compound, symmetry, theory, remark, result
Hf5Sn4, P63/mcm, DFT-r2SCAN, -, shear modulus 70 GPa; modulus of elasticity 175 GPa
P4/nmm CaHCl (001) contacted by Fm-3m Cu (100), -, r2SCAN+rVV10 with HSE06 band edges, this method failed a lab check: a barrier's change between two metals on one substrate, electron Schottky barrier 1.49 eV; hole Schottky barrier 3.44 eV
I-42d AgInSe2 (101)/F-43m InSb (110) interface, -, r2SCAN+rVV10, -, work of separation 0.616 J/m2; shortest interfacial contact distance 2.69 Å; interfacial dipole energy 0.632 eV
P4/mmm MnGa (001)/Pbam Bi2Al4O9 (100) interface, -, r2SCAN+rVV10, -, shortest interfacial contact distance 1.89 Å
"I4/mmm Rb2HgO2(001) on P4mm BaTiO3(100), fit 2", -, r2SCAN+rVV10, -, work of separation 0.341 J/m2; shortest interfacial contact distance 2.99 Å; interfacial dipole energy -1.47 eV
Pm-3m SrZrO3 (100)/Pm-3m ScF3 (100) interface, -, r2SCAN+rVV10, -, work of separation 1.85 J/m2; shortest interfacial contact distance 2.09 Å; interfacial dipole energy -4.15 eV
PbHfO3/Sr0.5Ca0.5Zr0.25Ti0.75O3 heterojunction on KTaO3(001), -, a dielectric-dependent hybrid+SOC, this method failed a lab check: barrier for electrons, conduction band offset of Sr0.5Ca0.5Zr0.25Ti0.75O3 with respect to PbHfO3 -0.0809 eV
F-43m GaN (110)/P2_12_12_1 Ag2GeO3 (011) heterojunction, -, r2SCAN+rVV10 with HSE06 band edges, -, valence band offset of GaN with respect to Ag2GeO3 0.280 eV; conduction band offset of GaN with respect to Ag2GeO3 2.05 eV